Compound & Space group & Method & Remark & Transverse speed of sound in a polycrystal [km/s] & Elastic Debye temperature [K] \\
\hline
CsRbCu2F6 & I422 & HSE06 hybrid DFT & - & 2.016 & 262.4 \\
K8NaLi3P4 & Imm2 & PET-OMat-S+D3(BJ) (machine-learned potential) & - & 2.426 & 268.2 \\
CsTiTeSe & Cc & SevenNet-0 (machine-learned potential) & - & 0.894 & 87.53 \\
Zn2Cd4S5Se & P1 & PET-OMAD-S (machine-learned potential) & - & 2.089 & 244.9 \\
Zr2VCoCu2 & C2/m & r2SCAN meta-GGA & - & 2.827 & 383.3 \\
In3GaSbAs3 & Pm & DFT (PBEsol) & - & 1.897 & 206.3 \\
Sc10SbAs7Se2 & Pm & PET-OMAD-S (machine-learned potential) & - & 3.188 & 386.0 \\
Rb2K2Zn2SiGe & Amm2 & SevenNet-0+D3(BJ) (machine-learned potential) & - & 1.457 & 154.1 \\
Sc4Zr3TiCo8 & Pm-3m & DFT (PBEsol) & - & 3.030 & 412.5 \\
MnCuIn2 & P4/mmm & HISS & doubtful: it relaxed to a cell whose proportions differ from the given one's by over 8% & 1.375 & 173.7 \\
Mg4SnGeO8 & F-43m & MACE-MPA-0 (machine-learned potential) & - & 4.222 & 627.8 \\
AgZnHgGaS2Se2 & Cm & DFT (PBEsol) & - & 1.791 & 210.2 \\